When NbMn6FeAs2 (P4mm) is calculated with r²SCAN, the density ρ is 7.18 g/cc, the formation energy with respect to competing phases is 57 meV/atom, the crystal binding energy relative to isolated atoms is 3.83 eV per atom and the density of states at the Fermi energy is 0.57 per eV per atom.

We ran r²SCAN on Bi2W4Se5S3Br3Cl3 (P3) and found that its density ρ is 6.25 g/cc, its formation energy with respect to competing phases is 31 meV/atom and its crystal binding energy relative to isolated atoms is 4.09 eV per atom.

We ran r²SCAN on CoNi3Si4 (Pm) and found that its density ρ is 6.11 g/cc, its formation energy with respect to competing phases is 8 meV/atom, its crystal binding energy relative to isolated atoms is 5.14 eV per atom and its density of states at the Fermi energy is 0.25 per eV per atom.

When SrCe2O2 (I4/mmm) is calculated with r²SCAN, the density ρ is 4.19 g/cc and the crystal binding energy relative to isolated atoms is 5.45 eV per atom.